Crystal & System & Method & Result \\
\hline
Si & complex of fluorine in an interstitial position and a substitutional indium dopant (F_i–In_Si), charge 0, C1 but nearly Cs symmetry, atom: the defect's F, with 1 Si and 1 In as neighbours & r²SCAN & on-site force constant (stiffest axis, with all other atoms held) 29.4 eV/Å²; on-site force constant (middle axis, with all other atoms held) 2.16 eV/Å²; on-site force constant (softest axis, with all other atoms held) 0.86 eV/Å² \\
GaN & complex of hydrogen in an interstitial position and a phosphorus substitutional on nitrogen (H_i–P_N), charge -1, Cs symmetry, atom: the defect's H, with 3 Ga as neighbours & r²SCAN & on-site force constant (stiffest axis, with all other atoms held) 11.9 eV/Å²; on-site force constant (middle axis, with all other atoms held) 6.64 eV/Å²; on-site force constant (softest axis, with all other atoms held) 5.26 eV/Å²; harmonic zero-point energy with H less that with D 78 meV \\